Calculated properties

With a mean-field microkinetic model on optB88-vdW//rev-vdW-DF2 (worse than guessing on published processes), we obtain for thermal ALD of Ni$_2$Al$_3$ on Al-terminated Ni$_2$Al$_3$(10$\bar{1}$1) using Ni(Me-amd)2 followed by Al(C$_2$H$_5$)$_3$ (doses: 10 Pa for 2 s then 100 Pa for 10 s, with 5 s purges, Me-amd: N,N'-dimethylacetamidinate) (remark: this model missed its lab check; growth from the precursor alone may be false; the precursor already loosens a ligand as it lands; the model has no sink for the precursor's carbon, so any that stays limits growth; saturation is unsure, as dense layers rebuild the surface; growth, off the film's composition, with solid C favoured; the co-reactant alone keeps depositing its own metal; not yet steady) a net number of Al atoms deposited per unit area per cycle at 400 °C of 0.74 atoms/nm² and a net number of Ni atoms deposited per unit area per cycle at 400 °C of 0.76 atoms/nm².

Calculations on thermal ALD of CuAl2 on Al/Cu-terminated θ-CuAl2(101) from Cu(dmap)2, then Al(N(CH3)2)3, then H2 (doses: 10 Pa for 2 s then 100 Pa for 10 s then 100 Pa for 10 s, with 5 s purges, dmap: 1-dimethylamino-2-propoxide) with a mean-field microkinetic model on rev-vdW-DF2 (worse than guessing on published processes) (remark: this model missed its lab check; the precursor already loosens a ligand as it lands; the model has no sink for the precursor's carbon, so any that stays limits growth; saturation is unsure, as dense layers rebuild the surface; no growth of CuAl2, with solid C favoured; that may be false, as this functional puts deposition too far uphill; the co-reactant alone keeps depositing its own metal; not yet steady) yield a net number of Al atoms deposited per unit area per cycle at 200 °C of 0.00 atoms/nm² and a net number of Cu atoms deposited per unit area per cycle at 200 °C of 0.12 atoms/nm².